DFT results

AuAgK6O2 (space group P-6m2, hexagonal) was studied in AM05, where its volume equals 31.7 Å³ per atom.
AlIr (space group Pm, monoclinic) was studied in HSE, where its volume equals 14.1 Å³ per atom.
ZrPd6Pt2 (space group Immm) was studied in EAM (force field), where its volume equals 15.7 Å³ per atom.
Within r2SCAN+rVV10, Co4AlNb (space group F-43m, cubic) is found to have a volume of 11.8 Å³ per atom.